DFT results

perovskite cell of 8 KTaO₃ units with 1 of its potassium atoms replaced by sodium, stress-free, space group Pm-3m; r2SCAN+rVV10 (remark: not checked against measurements); effective coordination number of Na: 12.0; maximum atomic displacement of Na relative to its ideal position: 0.00 Å; average Ta–ligand bond length: 1.988 Å; smallest nearest-neighbor distance around Ta: 1.984 Å; effective coordination number of Ta: 6; maximum atomic displacement of Ta relative to its ideal position: 0.01 Å